additional tin atom in the amorphous Ta$_{50}$C$_{25}$N$_{25}$ matrix, relaxation started from the biggest holes in the network, averaged over sites
functional: r2SCAN
remark: this method missed its lab check; a learned potential made the glass; other atoms move most in some hops; a lower path may be missing; an estimate, as the glass settled further at some sites; the glass settled further at some sites; single hops understate the barrier to diffusion
saddle-point energy of the lowest-barrier hop relative to bulk Sn: 4.23 eV

additional hafnium atom in the amorphous Ta$_{4}$N$_{5}$ matrix, relaxation started from the biggest holes in the network, averaged over sites
functional: r2SCAN
remark: this method missed its lab check; a learned potential made the glass; an estimate, as the glass settled further at some sites; some hops don't start from their lowest state; some hops end in hardly any well; single hops understate the barrier to diffusion
saddle-point energy of the lowest-barrier hop relative to bulk Hf: 0.61 eV

additional palladium atom in the amorphous Cu$_{50}$Zr$_{50}$ matrix, relaxation started from the biggest holes in the network, averaged over sites
functional: RPBE on r2SCAN geometries
remark: not checked against measurements; a learned potential made the glass; other atoms move most in some hops
saddle-point energy of the lowest-barrier hop relative to bulk Pd: -0.13 eV

additional zirconium atom in the amorphous TiB$_{2}$ matrix, relaxation started from the biggest holes in the network, averaged over sites
functional: RPBE on r2SCAN geometries
remark: the same calculation in r2SCAN missed its lab check; a learned potential made the glass; an estimate, as the glass settled further at some sites; single hops understate the barrier to diffusion
saddle-point energy of the lowest-barrier hop relative to bulk Zr: 2.50 eV

additional potassium atom in the amorphous TaC matrix, relaxation started from the biggest holes in the network, averaged over sites
functional: PBEsol on r2SCAN geometries
remark: the same calculation in r2SCAN missed its lab check; a learned potential made the glass; an estimate, as the glass settled further at some sites; the glass settled further at some sites; other atoms move most in some hops; single hops understate the barrier to diffusion
saddle-point energy of the lowest-barrier hop relative to bulk K: 4.35 eV

additional silicon atom in the amorphous Ru$_{50}$Zr$_{50}$ matrix, relaxation started from the biggest holes in the network, averaged over sites
functional: r2SCAN
remark: not checked against measurements; a learned potential made the glass; some hops don't start from their lowest state
saddle-point energy of the lowest-barrier hop relative to bulk Si: -0.08 eV

additional hafnium atom in the amorphous W$_{2}$N matrix, relaxation started from the biggest holes in the network, averaged over sites
functional: RPBE on r2SCAN geometries
remark: the same calculation in r2SCAN missed its lab check; a learned potential made the glass; an estimate, as the glass settled further at some sites; single hops understate the barrier to diffusion
saddle-point energy of the lowest-barrier hop relative to bulk Hf: 0.84 eV

additional silicon atom in the amorphous W$_{2}$C matrix, relaxation started from the biggest holes in the network, averaged over sites
functional: PBEsol on r2SCAN geometries
remark: the same calculation in r2SCAN missed its lab check; a learned potential made the glass; an estimate, as the glass settled further at some sites; the glass settled further at some sites; other atoms move most in some hops; single hops understate the barrier to diffusion
saddle-point energy of the lowest-barrier hop relative to bulk Si: 2.04 eV

additional zirconium atom in the amorphous Ru$_{72}$B$_{28}$ matrix, relaxation started from the biggest holes in the network, averaged over sites
functional: r2SCAN
remark: not checked against measurements; a learned potential made the glass; some hops don't start from their lowest state; other atoms move most in some hops
saddle-point energy of the lowest-barrier hop relative to bulk Zr: 1.11 eV

additional tin atom in the amorphous Ru$_{72}$B$_{28}$ matrix, relaxation started from the biggest holes in the network, averaged over sites
functional: RPBE on r2SCAN geometries
remark: not checked against measurements; a learned potential made the glass; other atoms move most in some hops
saddle-point energy of the lowest-barrier hop relative to bulk Sn: 3.01 eV